We ran MACE-MPA-0 (machine-learned potential) on Pd₃Al₇ (space group Im-3m) and found that its lowest zone-center optical phonon frequency (negative if imaginary) is 70.43 cm^-1.
We ran non-SCC DFTB (tight binding) on 4H-SiC ((0001) in-plane biaxial strain of +1.5%) and found that its lowest zone-center optical phonon frequency (negative if imaginary) is 196.2 cm^-1.
When TiNbMo₂ (space group Fm-3m) is calculated with optB88-vdW, the lowest zone-center optical phonon frequency (negative if imaginary) is 175.6 cm^-1.
We ran PET-MAD-S 1.6 (machine-learned potential) on TiMoN (space group I-4m2) and found that its lowest zone-center optical phonon frequency (negative if imaginary) is 198.4 cm^-1.
When W₃Cu₂Al₄ (space group C222) is calculated with MACE-MPA-0 (machine-learned potential), the lowest zone-center optical phonon frequency (negative if imaginary) is -99.06 cm^-1.
When wurtzite LiF (space group P63mc) is calculated with CHGNet 0.3.0 (machine-learned potential), the lowest zone-center optical phonon frequency (negative if imaginary) is 117.6 cm^-1.
We ran PET-OMat-S (machine-learned potential) on NbMoN₂ (space group Pmm2) and found that its lowest zone-center optical phonon frequency (negative if imaginary) is 189.2 cm^-1.
When wurtzite HgSe (space group P63mc) is calculated with WC, the lowest zone-center optical phonon frequency (negative if imaginary) is 19.41 cm^-1.
When an ultrathin sheet of GeS (biaxial in-plane strain ε = +1%) is calculated with DFT (PBE) (remark: doubtful: it relaxed to a cell whose proportions differ from the given one's by over 8%), the lowest zone-center optical phonon frequency (negative if imaginary) is 88.90 cm^-1.
We ran PET-OMat-S (machine-learned potential) on ZrMnAuIn (space group P4mm) and found that its lowest zone-center optical phonon frequency (negative if imaginary) is 82.17 cm^-1.
We ran vdW-DF2 on Zn2SSe (space group P-4m2) and found that its lowest zone-center optical phonon frequency (negative if imaginary) is 68.84 cm^-1.
We ran rigid-ion Morse (force field) on SnSiO4 (space group P2) and found that its lowest zone-center optical phonon frequency (negative if imaginary) is 23.89 cm^-1.